{"compound": "(0001) face of alpha-quartz SiO2 bearing 9.7 geminal silanols per square nanometer", "system": "etch step (*O)2SiF2 + MeOH(g) → (*O)SiF2(OCH3) + *OH (MeOH breaking the Si-O back bond), lateral cell size: 1.44 nm²", "method": "rev-vdW-DF2//r²SCAN+rVV10", "remark": "r2SCAN+rVV10 missed its lab check on barriers; a higher saddle may lie on the way", "activation barrier (from the adsorbed state) [eV]": 1.23, "transition-state energy (relative to the separated reactants) [eV]": 0.45, "reverse barrier [eV]": 0.70}
{"compound": "(2×1) Si(100) with F on every dimer atom, one each", "system": "etch step F2(g) → F (on a further Si) + F (on its neighbour Ge and a further Si), with the surface's Ge-Si parted (the first reaction of F2 near the Si-Ge back bond of (*Ge)2SiF2; once the site has reacted with 1 F2; Ge in place of two of the site's Si neighbours), in-plane supercell area: 1.18 nm2", "method": "rev-vdW-DF2//r²SCAN+rVV10", "remark": "r2SCAN+rVV10 missed its lab check on barriers; another bond may react more easily; the saddle may be that of another motion", "activation barrier (from the adsorbed state) [eV]": 0.03, "transition-state energy (relative to the separated reactants) [eV]": -0.07, "reverse barrier [eV]": 5.40, "overall barrier (largest rise from any state to a later one) [eV]": 0.03}